Calculated properties

CdFe4P4S (I4/mmm) by PW91 (remark: doubtful: it includes the strain energy of another functional's geometry) → formation energy 0.21 eV/atom
GeTi2O6 (C222) by PBEsol (remark: doubtful: it includes the strain energy of another functional's geometry) → formation energy -2.52 eV/atom